DFT results

* BaCaSn (space group I4/mmm): r2SCAN energy of formation -0.7 eV/atom
* hexagonal Ti5Hg3Ga (space group P63/mcm): PBE energy of formation -0.1 eV/atom
* Zr5Si3B (space group P63/mcm): PBE energy of formation -0.8 eV/atom
* orthorhombic Rb2AgPS4 (space group Ibam): r²SCAN+rVV10 energy of formation -0.8 eV/atom
* orthorhombic Ba2Ca2Mn3O9 (space group Imm2): r2SCAN energy of formation -2.6 eV/atom
* tetragonal CsLiSnAs2 (space group I-4m2): r2SCAN energy of formation -0.6 eV/atom
* rhombohedral Ca3LaBi3 (space group R3c): PBE energy of formation -0.9 eV/atom
* monoclinic NiNbN2 (space group C2/m): r²SCAN+rVV10 energy of formation -0.6 eV/atom
* LiPtRhF6 (space group P-31c): r2SCAN energy of formation -1.8 eV/atom
* Ac4Cu3IrO12 (space group P2/m): r2SCAN energy of formation -2.3 eV/atom
* Na2CaFe2O5 (space group P-1): r²SCAN+U energy of formation -2.0 eV/atom
* Tb2SnS5 (space group Pbam): r2SCAN energy of formation -1.7 eV/atom
* monoclinic Cu2MnSiSe4 (space group Pc): r²SCAN+rVV10 energy of formation -0.5 eV/atom
* cubic YbPt2 (space group Fd-3m): r2SCAN energy of formation -1.1 eV/atom
* tetragonal KCuCl2F (space group I4/mcm): r2SCAN energy of formation -1.7 eV/atom
* rhombohedral Li4CdO3 (space group R-3m): r2SCAN energy of formation -1.8 eV/atom
* Na3Li2Mn6P6 (space group Cmm2): r2SCAN energy of formation -0.7 eV/atom
* tetragonal MnOF (space group P41212): PBE energy of formation -2.0 eV/atom
* rhombohedral V3B2O8 (space group R3m): PBE energy of formation -2.2 eV/atom
* trigonal MnFeAl (space group P3m1): r2SCAN energy of formation -0.2 eV/atom
* tetragonal MnRuIr (space group P4/mmm): r2SCAN energy of formation -0.2 eV/atom
* cubic Co2HfGa (space group Fm-3m): r2SCAN energy of formation -0.5 eV/atom
* Sr3Ge4O5Se6 (space group Cm): r2SCAN energy of formation -1.6 eV/atom
* tetragonal tellurium(VI) oxide (space group P41): PBE energy of formation -0.5 eV/atom; vs lab value: TeO3 (R-3c): formation enthalpy = -348 kJ/mol (298 K)